crystal; case; theory; remark; result
HfF4(100) with one added HfF4 unit; ligand transfer F* + BCl3 → Cl* + BFCl2, which hands Cl to the added Hf atom (originally bonded to 6 F), 1.52 nm² cell; r2SCAN+rVV10; "this method missed its lab check on barriers; a higher saddle may lie on the way; a more strongly bound state lies off this path"; overall barrier (largest rise from any state to a later one, desorption included) 0.61 eV
non-crystalline InGaZnO4 with 6.9 surface OH per nm²; "reaction O-H* + O-Zr(C5H5)(NMe2)2* → (O)2Zr(C5H5)(NMe2)* + HNMe2 (later ligand exchange; following O-H* + ZrCp(NMe2)3 → O-Zr(C5H5)(NMe2)2* + HNMe2; the grafted Zr is bonded to two O of the surface), slab model with a 1.16 nm² lateral cell"; HSE06-D3(BJ)//r2SCAN+rVV10; "r2SCAN+rVV10 missed its lab check on barriers; a higher saddle may lie on the way; may be largely strain; one patch of a glass that a learned potential made; the path ends above the lowest product, and the step's own rise may be far lower"; overall barrier (largest rise from any state to a later one, desorption included) 1.56 eV
α-cristobalite SiO2(101) with 4.9 single silanols per nm²; "reaction O-Ru(C5H5)* + N2H4 → O-Ru(NHNH2)* + CpH (co-reactant's ligand exchange; following O-H* + RuCp2 → O-Ru(C5H5)* + CpH; the grafted Ru is bonded to one O and one OH of the surface), 1.63 nm² cell"; rev-vdW-DF2//r2SCAN+rVV10; "r2SCAN+rVV10 missed its lab check on barriers; a spin crossing wasn't calculated; the path ends above the lowest product, and the step's own rise may be far lower"; overall barrier (largest rise from any state to a later one, desorption included) 4.04 eV
hydroxylated monoclinic-phase HfO2 (-111), OH site density 2.3 per nm² terminal plus 2.3 per nm² bridging; reaction O-H* + HfI4 → O-HfI3* + HI (first ligand exchange), slab model with a 1.31 nm² lateral cell; ωB97M-V//r2SCAN+rVV10; "r2SCAN+rVV10 missed its lab check on barriers; a higher saddle may lie on the way; a lower path may exist; other bonds change too; the path ends above the lowest product, and the step's own rise may be far lower"; overall barrier (largest rise from any state to a later one, desorption included) 1.44 eV
(01-12) GaF3 at the fivefold site; ligand transfer F* + Ga(NMe2)3 → NMe2* + GaF(NMe2)2, which hands NMe2 to a top Ga atom (originally bonded to 5 F), periodic surface cell, 2.01 nm² in area; HSE06-D3(BJ)//r2SCAN+rVV10; "r2SCAN+rVV10 missed its lab check on barriers; a higher saddle may lie on the way; a lower path may exist; other bonds change too; the saddle may be that of another motion"; overall barrier (largest rise from any state to a later one, desorption included) 2.79 eV
near-surface H out-diffusion in Cu(100); H coverage 10.2 atoms/nm² (6 per cell), most weakly bound atom moving from its most stable subsurface site (depth ≤ 2.15 Å) to its most stable surface site, the rest staying adsorbed; r2SCAN+rVV10 on rescaled rev-vdW-DF2 geometries; "not checked against measurements; a host atom moved far off its site; metastable, as a structure with another adatom moved lies lower; the saddle leads to a state with another adatom moved"; overall barrier (without zero-point energy) 0.00 eV
inward migration of C at the mixed Si/Ti-terminated (131) surface of C54-TiSi2; axes a < b < c, 1.4 C atoms/nm², from its most stable site up to 2.15 Å deep to that 2.15 to 4.3 Å deep; RPBE on rescaled rev-vdW-DF2 geometries; "not checked against measurements; a host atom moved far off its site"; overall barrier (without zero-point energy) 1.37 eV
B migration at Ru(10-10) (toward the bulk); 1.4 B nm⁻², initial state: lowest-energy site ≤ 2.15 Å deep, final state: lowest-energy site 2.15–4.3 Å deep; rev-vdW-DF2; "not checked against measurements; a host atom moved far off its site"; "overall barrier (without zero-point energy) 2.55 eV; zero-point correction to the barrier 0.01 eV; rate prefactor (300 °C) 5.6e+12 s⁻¹"
hexacoordinate site on the (100) face of ScF3; ligand transfer F* + SiCl2(CH3)2 → Cl* + SiFCl(CH3)2, which hands Cl to a top Sc atom (originally bonded to 6 F), periodic surface cell, 1.62 nm² in area; RPBE//r2SCAN+rVV10; "r2SCAN+rVV10 missed its lab check on barriers; a lower path may exist; a more strongly bound state lies off this path; other bonds change too; the barrier may be largely the molecule's release from another site; the saddle covers only part of the step"; overall barrier (largest rise from any state to a later one, desorption included) 0.67 eV
hydroxylated monoclinic ZrO2(001), with 7.5 bridging OH per nm²; reaction O-H* + Ta(NtBu)(NEt2)3 → O-Ta(NtBu)(NEt2)2* + HNEt2 (first ligand exchange), 1.07 nm² cell; r2SCAN+rVV10; "this method missed its lab check on barriers; a lower path may exist; the path ends above the lowest product, and the step's own rise may be far lower"; overall barrier (largest rise from any state to a later one, desorption included) 0.91 eV
NH2- and H-covered AlN(10-10), each outermost Al bearing one NH2 and each outermost N one H; reaction N-H* + AlCl3 → N-AlCl2* + HCl (first ligand exchange), slab model with a 0.93 nm² lateral cell; ωB97M-V//r2SCAN+rVV10; "r2SCAN+rVV10 missed its lab check on barriers; the path ends above the lowest product, and the step's own rise may be far lower"; overall barrier (largest rise from any state to a later one, desorption included) 1.44 eV
RuAl(110) with 1.0 F per nm² on its terrace; etch step *RuF + *F → RuF2(g) (the Ru is an adatom, and takes F from the terrace), periodic surface cell, 1.00 nm² in area; r2SCAN+rVV10; "not checked against measurements; r2SCAN+rVV10's magnetism here may be an artefact; the open-shell product is less sure"; overall barrier (largest rise from any state to a later one, desorption included) 4.54 eV